First-principles data

formula & symmetry & functional & maximum longitudinal piezoelectric stress coefficient [C/m2] & longitudinal piezoelectric d constant maximised over direction [pC/N] & highest piezoelectric d constant for shear deformation [pC/N] & absolute hydrostatic piezoelectric constant d_h [pC/N] & maximum longitudinal piezoelectric voltage coefficient [mV m/N] & (k_t²)_max [%] \\
\hline
Mg2InMoO6 & P1 & r²SCAN+U and HSE06 & 1.54 & 10.2 & 13.7 & 2.8 & 56.7 & 5.6 \\
NiTaO4 & I4_1md, No. 109 & r²SCAN+U and HSE06 & 1.63 & 4.0 & 3.1 & 4.8 & 16.1 & 2.8 \\
CaAlO(BO3) & Ccc2 & r²SCAN & 0.29 & 4.2 & 7.0 & 3.6 & 75.5 & 1.3 \\
AgFe2GaTe4 & I-42m, No. 121 & r²SCAN+rVV10 and PBEsol+U & 0.14 & 3.2 & 8.1 & 0.0 & 28.9 & 0.2 \\
ordered In0.5Al0.5Sb & I-42d, No. 122 & r²SCAN+rVV10 and r²SCAN & 0.09 & 1.3 & 2.7 & 0.0 & 10.8 & 0.1 \\
huntite-type cerium scandium borate & - & r²SCAN+U and HSE06 & 0.87 & 11.9 & 30.4 & 0.0 & 80.6 & 2.1 \\
LaYO2Te & I4mm & r²SCAN & 0.82 & 24.6 & 62.9 & 2.0 & 108 & 2.9 \\
Er3BeCrS7 & P6_3, No. 173 & r²SCAN and PBEsol+U & 0.71 & 5.5 & 5.8 & 4.8 & 37.3 & 2.6 \\